Within LDA (VWN), NiTiSi2 (space group P4/mmm) (+1% (001) biaxial strain) is found to have a density of electronic states g(E) within roughly 0.2 eV on either side of the Fermi level of 0.462 states/eV per atom and an average Fermi velocity of 4.357 10⁵ m/s.
C54 titanium digermanide (space group Fddd) was studied in SCAN, where its density of electronic states g(E) within roughly 0.2 eV on either side of the Fermi level equals 0.340 states/eV per atom.